Simulation summary

r²SCAN+U gives layered perovskite NaLaTiO$_{4}$ a V/N of 13.3 Å³ per atom.
anisotropic Eliashberg theory in r²SCAN predicts that LuPt2B [P6222] has an anisotropic Eliashberg T$_{c}$ (r2SCAN) of 0.0 K.
r2SCAN predicts that the (0001) facet of trigonal NaZr$_{3}$Te$_{6}$ [P$\bar{3}$m1] has a surface energy σ of 0.06 J m⁻².
r²SCAN with independent particles and HSE06's gap, at long wavelengths gives trigonal Sr$_{3}$Al$_{3}$TaSi$_{2}$O$_{14}$ [P321] (gap: HSE06, wavelength: 470, thickness: 500) a static refractive index in the independent-particle approximation of 1.721 and an IPA birefringence Δn(0) in the static limit of 0.018.
r²SCAN+DMFT at 600 K with a fixed double counting gives tetragonal HfMn$_{3}$ [I4mm] (double counting: fixed, bands: r2scan, kelvin: 600, wavelength: 5000) a band gap in the paramagnetic state (DMFT optics) of 0.0 eV, a 5000 nm optical reflectivity within DMFT of 85 %, an optical absorption coefficient α at λ = 5000 nm (DMFT) of 30.6 per μm, a DMFT optical spectral weight below 0.5 eV relative to band theory of 111 %, a flat-surface solar absorptivity calculated by DMFT of 36 % and a DMFT-calculated visible light transmission (VLT) through a 10 nm metal layer of 23 %.
r2SCAN predicts that the (10$\bar{1}$0) facet of hexagonal MgHgIn [P$\bar{6}$2m] has a surface energy σ of 0.60 J m⁻².
HSE06 gives tetragonal NaAlSnSe$_{4}$ [I$\bar{4}$] a formation energy of -0.85 eV per atom.
anisotropic Eliashberg theory in r²SCAN predicts that orthorhombic Mo$_{2}$C has an anisotropic Eliashberg Tc with the r2SCAN functional (incl. SOC correction, if any) of 6.5 K.
HSE06 gives tetragonal Cu$_{2}$AlBSe$_{4}$ [I$\bar{4}$] (temperature: 300) a κ$_{ph}$ at 300 K along the most thermally conductive direction, from the BTE at the HSE06 level of 4.78 W/(m·K), a directionally averaged lattice thermal conductivity κ$_{L}$ of the isotopically pure crystal at 300 K from the HSE06 phonon BTE of 4.45 W/(m·K), a 4ph share of the total scattering rate of heat-carrying phonons at 300 K (HSE06 phonon BTE) of 9.0 %, a HSE06 BTE mean free path Λ$_{50}$ at 50% thermal conductivity accumulation at 300 K of 104.4 nm, an a-axis lattice thermal conductivity at 300 K (BTE, HSE06) of 4.20 W/(m·K) and a lattice thermal conductivity along the b axis at 300 K from the Boltzmann transport equation with HSE06 of 4.20 W/(m·K).
r2SCAN predicts that the (110) facet of triclinic KAlSi$_{3}$O$_{8}$ [P$\bar{1}$] has a surface energy σ of 1.11 J m⁻².
Meep, on r²SCAN+rVV10 with the gap of HSE06 predicts that tetragonal RbLiBeTe$_{2}$ [I$\bar{4}$m2] has a WGP ER (λ = 365 nm) of 2.8 dB and a WGP transmittance at 365 nm of 92 %.
r2SCAN gives orthorhombic Gd$_{2}$ZrO$_{5}$ [Pnma] a shear modulus of elasticity of 62 GPa and a tensile modulus of 159 GPa.
r2SCAN predicts that monoclinic Y$_{3}$NiGe$_{3}$ [C2/m] has an incompressibility of 92 GPa.
r²SCAN+rVV10 gives trigonal AlSiSe$_{3}$ [P$\bar{3}$1m] an incompressibility of 37 GPa.
r2SCAN predicts that monoclinic Na$_{2}$MgSiO$_{4}$ [Pc] has a ρ of 2.68 g cm⁻³, an energy relative to the most stable decomposition products of -9 meV atom⁻¹ and a crystal binding energy relative to isolated atoms of 5.16 eV per atom.
linear response in r²SCAN predicts that rhombohedral Y$_{2}$PS [R$\bar{3}$m] (spin-orbit: if heavy) has a total EPC strength of 0.29.
r2SCAN predicts that orthorhombic TlAlSiO$_{4}$ [Pnma] has an incompressibility of 63 GPa.
r2SCAN gives rhombohedral Tl$_{2}$BaO$_{2}$ [R$\bar{3}$m] a calculated band gap E$_{g}$ of 1.97 eV.
HSE06 predicts that Pr2W3O12 [C2/c] has a V/N of 15.0 Å³ per atom.
r2SCAN predicts that orthorhombic SrCoGa$_{4}$ [Pmma] has a majority-minus-minority spin polarisation of the current of 0.00 %, a lowest intraband plasma frequency over all polarization directions of 3.16 eV, a plasma frequency maximized over polarization directions of 4.13 eV, a resistivity–MFP product of 20.4 10⁻¹⁶ Ω m², a ρλ figure of merit along the optimum axis of 17.1 10⁻¹⁶ Ω m² and a product of bulk resistivity and mean free path along the least favourable axis of 26.5 10⁻¹⁶ Ω m².
r2SCAN gives the (001) surface of Nd6C3F2 [C2/m] a surface energy σ of 0.53 J m⁻².
r2SCAN gives orthorhombic Na$_{2}$Pt$_{3}$Al$_{9}$ [Cmcm] a ρ of 6.18 g cm⁻³, an energy relative to the most stable decomposition products of -31 meV atom⁻¹, a crystal binding energy relative to isolated atoms of 4.36 eV per atom and a DOS(E$_{F}$) of 0.27 per eV per atom.
r²SCANh predicts that triclinic Ag$_{2}$CdSiTeSe$_{3}$ [P1] has a V/N of 27.1 Å³ per atom.
MPB, on r²SCAN with the gap of HSE06 predicts that monoclinic Al$_{4}$TiO$_{8}$ [C2/m] has a lower wavelength bound of a waveguide's anomalous-dispersion regime of 712 nm.